Computed values

Q: What does PET-OMat-S (machine-learned potential) give for Mn on the Ru site in LaYRu4 (space group #216) (1-in-16 replacement)?
A: The ΔE_sub is -0.21 eV.